{"compound": "monoclinic (P21/c) Hf0.5Zr0.5O2 with Ce on 6.25% of the cation sites", "system": "clamped to the polar phase's (001) plane at +1% biaxial strain, in its own lowest orientation, one quasi-random Hf15Zr15Ce2O64 cell", "method": "r2SCAN+rVV10", "remark": "not checked against measurements", "mean static dielectric constant at fixed strain": 20.1, "static permittivity normal to the film at fixed strain, with its long axis along the film's normal and its twofold axis in the film's plane": 16.7, "tr(ε_∞)/3": 4.89, "lowest eigenvalue of the clamped static dielectric tensor": 16.5, "median principal value of the static relative permittivity tensor, constant strain": 21.5, "largest principal static ε_r at constant strain": 22.4}
{"compound": "w-GaN:Sc with Sc at 8.33% of cation sites", "system": "zero external stress, random alloy modelled by one Ga44Sc4N48 SQS, no domain walls", "method": "GGA-PBEsol", "remark": "not checked against measurements", "stiffness tensor element c11 [GPa]": 320, "stiffness tensor element c12 [GPa]": 131, "stiffness tensor element c13 [GPa]": 103, "stiffness tensor element c33 [GPa]": 335, "stiffness tensor element c44 [GPa]": 85}